formula & system & method & remark & dissociation energy at 0 K [eV] \\
\hline
the gas-phase dissociation RuO2(OH)2⁻ → RuO2(OH) + OH⁻ & - & ωB97M-V//ωB97X-D3(BJ) & not checked against measurements & 3.71 \\
gas-phase dissociation HfCl4(C2H4)⁺ (in loosely held pieces) → HfCl3(C2H4) + Cl⁺ & - & ωB97M-V//ωB97X-D3(BJ) & not checked against measurements; DFT may falsely share the charge between the ion's pieces & 7.38 \\
the gas-phase dissociation SiH2⁺ → SiH + H⁺ & - & ωB97M-V//ωB97X-D3(BJ) & not checked against measurements & 7.68 \\
the gas-phase dissociation ReF3⁻ → ReF2⁻ + F & - & ωB97M-V//ωB97X-D3(BJ) & not checked against measurements & 4.62 \\
the gas-phase dissociation Ni(CO)2⁺ → Ni(CO)⁺ + CO & - & ωB97M-V//ωB97X-D3(BJ) & not checked against measurements; unsure, as CCSD(T) disagrees; the double hybrid and the other functionals disagree & 1.59 \\
gas-phase dissociation AlMe(OMe)⁺ → AlMe + OCH3⁺ (rearranged) & - & ωB97M-V//ωB97X-D3(BJ) & not checked against measurements & 4.11 \\
gas-phase dissociation Ti(OMe)⁻ → Ti⁻ + OCH3 & - & ωB97M-V//ωB97X-D3(BJ) & not checked against measurements & 4.51 \\
the gas-phase dissociation ZrCpH⁻ → ZrCp⁻ + H & - & ωB97M-V//ωB97X-D3(BJ) & not checked against measurements; a ground state's spin is unsure; spin-contaminated & 3.06 \\
the gas-phase dissociation RhCp(CO)⁺ → Rh(CO) + Cp⁺ & - & ωB97M-V//ωB97X-D3(BJ) & not checked against measurements; unsure, as CCSD(T) disagrees & 4.42 \\
gas-phase dissociation TiCl3(OMe)⁻ → TiCl2(OMe) + Cl⁻ & - & ωB97M-V//ωB97X-D3(BJ) & not checked against measurements; unsure, as CCSD(T) disagrees & 2.63 \\
gas-phase dissociation Cr(acac)3⁺ → Cr(acac)2⁺ + acac & acac: acetylacetonato & ωB97M-V//ωB97X-D3(BJ) & not checked against measurements; a ground state's spin is unsure; spin-contaminated & 2.34 \\
the gas-phase dissociation MoCl2(CO)2⁺ → MoCl(CO)2 + Cl⁺ & - & ωB97M-V//ωB97X-D3(BJ) & not checked against measurements; a ground state's spin is unsure & 8.68 \\
gas-phase dissociation SnF(dmamp)⁻ (rearranged) → Sn(dmamp)⁻ (rearranged) + F & dmamp: 1-dimethylamino-2-methyl-2-propoxo & ωB97M-V//ωB97X-D3(BJ) & not checked against measurements & 5.28 \\
Te(CF3)2⁻(g) → Te(CF3)⁻(g) + CF3(g) & - & ωB97M-V//ωB97X-D3(BJ) & not checked against measurements & 0.79 \\
gas-phase reaction V(O)H⁻ → VH + O⁻ & - & ωB97M-V//ωB97X-D3(BJ) & not checked against measurements; unsure, as CCSD(T) disagrees & 5.90 \\
the gas-phase dissociation PbBr3⁻ → PbBr2⁻ + Br & - & ωB97M-V//ωB97X-D3(BJ) & not checked against measurements & 3.46 \\
the gas-phase dissociation InHBr⁺ → InH⁺ + Br & - & ωB97M-V//ωB97X-D3(BJ) & not checked against measurements & 2.93 \\
gas-phase dissociation InMe2(OCH2CF3)⁺ → InMe(OCH2CF3) + CH3⁺ & - & ωB97M-V//ωB97X-D3(BJ) & not checked against measurements & 3.80 \\
gas-phase reaction SO2I2⁻ → SOI2⁻ + O & - & ωB97M-V//ωB97X-D3(BJ) & not checked against measurements & 4.62 \\
gas-phase dissociation GaMe(tBu)⁺ → GaMe⁺ + tBu & - & ωB97M-V//ωB97X-D3(BJ) & not checked against measurements & 2.99 \\
gas-phase dissociation Mo(NtBu)2Br2⁻ → Mo(NtBu)2Br⁻ + Br & - & ωB97M-V//ωB97X-D3(BJ) & not checked against measurements; far from the other functionals & 3.61 \\
gas-phase reaction CH2FO⁻ → HCHO + F⁻ & parent molecule: fluoromethoxy radical & ωB97M-V//ωB97X-D3(BJ) & not checked against measurements & 1.01 \\
gas-phase dissociation (CF3)2C=CH2⁻ → (CF3)2CCH⁻ + H & parent molecule: hexafluoroisobutene & ωB97M-V//ωB97X-D3(BJ) & not checked against measurements & 2.85 \\
gas-phase dissociation GeMe(NH2)2⁺ → Ge(NH2)2⁺ + CH3 & - & ωB97M-V//ωB97X-D3(BJ) & not checked against measurements & 3.81 \\